Task: estimate the PBEsol result for orthorhombic VNbB2 (Amm2, orthorhombic).
Answer: calculated band gap 0.00 eV

Q: What does HISS+SOC give for SrNiSi (P4/nmm)?
A: The calculated band gap is 0.00 eV.

Task: estimate the PBEsol+DMFT result for orthorhombic TiS3 (Cmcm, orthorhombic) ((010)-plane biaxial strain: +1.5%).
Answer: calculated band gap 0.35 eV
As measured, unstrained TiS3 (P21/m) has a band gap of 1.3 eV.

Q: What does r2SCANh give for rhombohedral OsFrF6 (R-3m, rhombohedral) (+2% (10-10) biaxial strain, out-of-plane dimension fixed)?
A: The calculated band gap is 3.34 eV.

Task: estimate the r2SCAN result for monoclinic TaLi2NaO4 (C2/m, monoclinic).
Answer: calculated band gap 3.69 eV

Q: What does HSEsol give for tetragonal CuSrAsF (P4/nmm, tetragonal) (strained +3.38% in shear between [100] and [001])?
A: The calculated band gap is 0.00 eV.

Q: What does HSE06 give for tetragonal SnAu6W (P4/mmm, tetragonal)?
A: The calculated band gap is 0.00 eV.

Q: What does WC give for cubic CaF2 (Fm-3m, cubic) (+2% [110] uniaxial strain, lateral dimensions fixed)?
A: The calculated band gap is 7.12 eV.
Experiment gives unstrained CaF2 (Fm-3m) a band gap of 12.5 eV.

Q: What does HSEsol give for hexagonal AlTaHfC (P-6m2, hexagonal) (in the TiTaAlC lattice)?
A: The calculated band gap is 0.00 eV.

Task: estimate the DD-RSH-CAM result for cubic HfMg6O8 (Fm-3m, cubic).
Answer: calculated band gap 8.25 eV

Q: What does HISS give for VCrIr3Mn3 (P-6m2)?
A: The calculated band gap is 0.00 eV.

Task: estimate the HSE06 result for ZrTiCo2Cu2In2 (P-4m2) (+1.6% biaxial strain in the (110) plane).
Answer: calculated band gap 0.00 eV

Task: estimate the HISS+SOC result for monoclinic ZnN6 (C2, monoclinic).
Answer: calculated band gap 5.96 eV

Task: estimate the HSE06 result for Ga2NSb (Pmc21) (at 6 GPa).
Answer: calculated band gap 0.00 eV

Q: What does DD-r2SCANH give for trigonal Sr2GeN2F2 (P-3m1, trigonal)?
A: The calculated band gap is 4.37 eV.

Q: What does MS-B86bl give for cubic Cu4AuHf (F-43m, cubic) (2 GPa)?
A: The calculated band gap is 0.00 eV.

Task: estimate the DD-r2SCANH result for monoclinic Be2Ge2P3Sb (C2, monoclinic) (in the Be2Ge2P3As lattice).
Answer: calculated band gap 0.89 eV

Task: estimate the GW (G0W0 from HSE06) result for tetragonal Mg2Na2SbAs (P4mm, tetragonal) (1/1 superlattice).
Answer: calculated band gap 1.82 eV

Q: What does optB86b-vdW give for GaAlB2N4 (Amm2) (-2.25% biaxial strain in the (001) plane, other dimensions held)?
A: The calculated band gap is 3.02 eV.

Task: estimate the sX-LDA result for AsNO (P-4) (on the lattice of PNO).
Answer: calculated band gap 3.18 eV

Task: estimate the WC result for tetragonal In3CuSr (I4mm, tetragonal) (in the LaCuIn3 lattice).
Answer: calculated band gap 0.00 eV

Task: estimate the DD-PBE0 result for beta-KrF2 (P42/mnm) (at 1 GPa).
Answer: calculated band gap 6.93 eV

Q: What does sX-LDA give for trigonal Cd4Hg2S3Se3 (P3m1, trigonal)?
A: The calculated band gap is 0.72 eV.

Task: estimate the HSE06 result for trigonal GaNaTe2 (P-3m1, trigonal) (in the NaInTe2 lattice).
Answer: calculated band gap 0.58 eV